Computed values

| Formula | Space group | Case | Functional | Remark | Calculated band gap [eV] |
|---|---|---|---|---|---|
| InGa<sub>4</sub>NAs<sub>4</sub> (010) surface | Cm | 5.9 Å slab | HSE06 hybrid DFT | - | 1.30 |
| Sr<sub>2</sub>ZnNAs (100) surface | P2<sub>1</sub>/m | 6.5 Å slab | HSE06 hybrid DFT | - | 0.91 |
| BaMnIrAs<sub>2</sub> (100) surface | I-4m2 | 5.9 Å slab | r2SCAN meta-GGA | not the ground state | 0.00 |
| PdZrSb<sub>2</sub> (100) surface | P4/nmm | 8.5 Å slab | HSE12s+SOC | - | 0.00 |